Calculated properties

When ThFe₂CSi(100) (space group No. 63) (thickness t = 3.9 Å) is calculated with GGA-PBEsol, the DOS near EF (about ±0.2 eV) is 0.844 states/eV per atom.

When NbCoNiSi₂ (space group No. 119) is calculated with GGA-PBEsol, the DOS near EF (about ±0.2 eV) is 0.660 states/eV per atom, the spin polarization around the Fermi energy is 14.17 % and the largest single-site spin moment (m_max) is 0.168 Bohr magnetons.

When Co₂ZrSi₂(100) (space group No. 139) (thickness t = 5.6 Å) is calculated with r²SCAN, the DOS near EF (about ±0.2 eV) is 0.974 states/eV per atom.

We ran r²SCAN on a thin (100)-oriented layer of OsSb₂ (~9 Å thick, outermost Sb replaced by As) and found that its DOS near EF (about ±0.2 eV) is 0.480 states/eV per atom.

We ran GGA-PBE on Fe2P-type Pt₂Ge(101̄0) (thickness t = 5.9 Å) and found that its DOS near EF (about ±0.2 eV) is 0.485 states/eV per atom.

We ran PW91 on the (001) surface of NiCu2 (space group I4/mmm) (21.1 Å film) (remark: doubtful) and found that its DOS near EF (about ±0.2 eV) is 0.708 states/eV per atom.

When BaFe₂PAs(100) (space group No. 107) (thickness t = 5.8 Å) is calculated with r²SCAN (remark: doubtful), the DOS near EF (about ±0.2 eV) is 1.002 states/eV per atom.

We ran PW91 on In(001) (space group No. 139) (thickness t = 9.1 Å) (remark: doubtful) and found that its DOS near EF (about ±0.2 eV) is 0.584 states/eV per atom.

We ran GGA-PBEsol on a thin (112̄0)-oriented layer of VTaC₂ (parent-cubic {110} orientation, thickness of about 9 Å, with replacement of the outermost vanadium by molybdenum) and found that its DOS near EF (about ±0.2 eV) is 0.469 states/eV per atom.

When Co₂NiSi₆(100) (space group No. 71) (thickness t = 7.6 Å) is calculated with GGA-PBE, the DOS near EF (about ±0.2 eV) is 0.540 states/eV per atom.

When rhombohedral Bi (space group No. 166) is calculated with optB88-vdW (remark: doubtful), the DOS near EF (about ±0.2 eV) is 0.074 states/eV per atom.

When the (100) surface of SnSi2CGe2 (space group Imm2) (5.8 Å film) is calculated with rev-vdW-DF2, the DOS near EF (about ±0.2 eV) is 0.298 states/eV per atom.

We ran PBE+D3(BJ) on a sheet of AlSb (space group R-3m) (1 layer) and found that its DOS near EF (about ±0.2 eV) is 0.475 states/eV per atom.

We ran r²SCAN+rVV10 on a thin (001)-oriented layer of ThSb (~13 Å thick, outermost Sb replaced by Sn) and found that its DOS near EF (about ±0.2 eV) is 0.621 states/eV per atom.

We ran PW91 on the (100) surface of AgCuAl2 (space group Imm2) (5.8 Å film) and found that its DOS near EF (about ±0.2 eV) is 0.299 states/eV per atom.

We ran GGA-PBE on a thin (101)-oriented layer of CaFe₂P₂ (~7 Å thick, outermost P replaced by Sb) and found that its DOS near EF (about ±0.2 eV) is 0.768 states/eV per atom, its spin polarization around the Fermi energy is -28.85 % and its largest single-site spin moment (m_max) is 2.070 Bohr magnetons.

We ran LDA (VWN) on a sheet of ReSTe (space group P63mc) (2 layers) and found that its DOS near EF (about ±0.2 eV) is 0.794 states/eV per atom.

When a thin (001)-oriented layer of MnP (approximately 9 Å thick) is calculated with GGA-PBE, the DOS near EF (about ±0.2 eV) is 0.610 states/eV per atom, the spin polarization around the Fermi energy is -38.41 % and the largest single-site spin moment (m_max) is 2.320 Bohr magnetons.

We ran LDA on the (100) surface of SrScSi4 (space group I-4m2) (4.2 Å film) (remark: doubtful) and found that its DOS near EF (about ±0.2 eV) is 0.463 states/eV per atom.

When rock-salt ZrC is calculated with WC, the DOS near EF (about ±0.2 eV) is 0.155 states/eV per atom and the ⟨vF⟩ is 5.571 10⁵ m/s.

We ran LDA on CrMnTe₂ (space group No. 123) and found that its DOS near EF (about ±0.2 eV) is 0.545 states/eV per atom, its ⟨vF⟩ is 5.468 10⁵ m/s, its spin polarization around the Fermi energy is 13.44 % and its largest single-site spin moment (m_max) is 4.325 Bohr magnetons.

We ran GGA-PBEsol on a thin (001)-oriented layer of ScN (~11 Å thick, outermost Sc replaced by Ti) and found that its DOS near EF (about ±0.2 eV) is 0.302 states/eV per atom.

We ran LDA on SbGaSe₂Te (space group No. 8) and found that its DOS near EF (about ±0.2 eV) is 0.174 states/eV per atom.

We ran GGA-PBE on PdAuSn₂(112̄0) (space group No. 164) (thickness t = 4.2 Å) (remark: doubtful) and found that its DOS near EF (about ±0.2 eV) is 0.386 states/eV per atom.

When Co₃Ni(110) (space group No. 123) (thickness t = 5.2 Å) is calculated with GGA-PBEsol, the DOS near EF (about ±0.2 eV) is 1.477 states/eV per atom, the spin polarization around the Fermi energy is -81.49 % and the largest single-site spin moment (m_max) is 1.844 Bohr magnetons.

When the (101) surface of Na2Au (space group I4/mcm) (11.2 Å film) is calculated with r²SCAN+D3(BJ) (remark: doubtful), the DOS near EF (about ±0.2 eV) is 0.320 states/eV per atom.

When a thin (111)-oriented layer of NbIr₃ (approximately 9 Å thick) is calculated with WC, the DOS near EF (about ±0.2 eV) is 0.804 states/eV per atom.

We ran GGA-PBEsol on RuPt (space group No. 187) and found that its DOS near EF (about ±0.2 eV) is 1.355 states/eV per atom and its ⟨vF⟩ is 3.654 10⁵ m/s.

When WGeSi(110) (space group No. 63) (thickness t = 12.1 Å) is calculated with GGA-PBE, the DOS near EF (about ±0.2 eV) is 0.407 states/eV per atom.

We ran optB88-vdW on MoReS₂Se₂ (space group No. 8) and found that its DOS near EF (about ±0.2 eV) is 0.425 states/eV per atom.

When an isolated sheet of CuSnO₂ (space group No. 99) (1L) is calculated with PBE+D3(BJ), the DOS near EF (about ±0.2 eV) is 0.239 states/eV per atom.

We ran GGA-PBEsol on the (110) surface of CoFe (space group Pm-3m) (3.9 Å film) (remark: doubtful: the cells may differ in a second way, such as a distortion that only some of them made, so their differences needn't come from the stated change) and found that its DOS near EF (about ±0.2 eV) is 3.183 states/eV per atom.